Calculated properties

| formula | symmetry | functional | calculated band gap [eV] |
|---|---|---|---|
| Sc2MgCSb | P4/mmm, tetragonal | HSE06 | 0.0 |